Task: estimate the PBEsol result for CaLiAs in P-6m2.
Answer: min. optical phonon freq. at Γ (imag. as negative) 103.3 cm-1

Task: estimate the PET-MAD-S 1.6 (machine-learned potential) result for Al2ZnAg2S5 in No. 8.
Answer: min. optical phonon freq. at Γ (imag. as negative) 36.68 cm-1

Task: estimate the PBEsol result for Co5Ni in Cmmm.
Answer: min. optical phonon freq. at Γ (imag. as negative) 184.9 cm-1

Task: estimate the CHGNet 0.3.0 (machine-learned potential) result for VTiO4 in No. 12.
Answer: min. optical phonon freq. at Γ (imag. as negative) 85.15 cm-1

Task: estimate the r2SCAN result for NpP (neptunium monophosphide) in No. 194 (remark: doubtful: it relaxed to a cell whose proportions differ from the given one's by over 8%).
Answer: min. optical phonon freq. at Γ (imag. as negative) 62.02 cm-1

Task: estimate the PBEsol result for FePd3Ni4 in I4/mmm.
Answer: min. optical phonon freq. at Γ (imag. as negative) 118.9 cm-1

Task: estimate the MACE-MPA-0 (machine-learned potential) result for BaAuAl in Pnma.
Answer: min. optical phonon freq. at Γ (imag. as negative) 34.19 cm-1

Task: estimate the PBEsol result for Ta3NaLi2O9 in No. 164.
Answer: min. optical phonon freq. at Γ (imag. as negative) -114.7 cm-1, relative permittivity εr (electronic contribution, averaged over directions) 5.180, direction-averaged n(0) 2.276 and double refraction (ne − no) -0.015

Q: What does SevenNet-l3i5 (machine-learned potential) give for BaO4 in No. 15 (remark: doubtful: it relaxed to a cell whose proportions differ from the given one's by over 8%)?
A: The min. optical phonon freq. at Γ (imag. as negative) is 46.26 cm-1.

Task: estimate the MACE-MPA-0 (machine-learned potential) result for Sn2AuNi3Sb in No. 8.
Answer: min. optical phonon freq. at Γ (imag. as negative) 60.52 cm-1

Q: What does PET-OMat-S (machine-learned potential) give for D1a Cu4Ti?
A: The min. optical phonon freq. at Γ (imag. as negative) is 152.5 cm-1.

Task: estimate the N12 result for NiErAs in No. 216.
Answer: min. optical phonon freq. at Γ (imag. as negative) 152.7 cm-1

Q: What does PBEsol give for AgAuNi2Sb4 in No. 10?
A: The min. optical phonon freq. at Γ (imag. as negative) is 51.44 cm-1.

Task: estimate the rigid-ion Morse (force field) result for Sr3Al2O6 in I4/mmm.
Answer: min. optical phonon freq. at Γ (imag. as negative) 80.98 cm-1

Q: What does SevenNet-0 (machine-learned potential) give for AgRb4H5 in No. 166?
A: The min. optical phonon freq. at Γ (imag. as negative) is -495.8 cm-1.

Task: estimate the r2SCAN+D3(BJ) result for C18H10F2N2O4 in P21/c.
Answer: min. optical phonon freq. at Γ (imag. as negative) 25.00 cm-1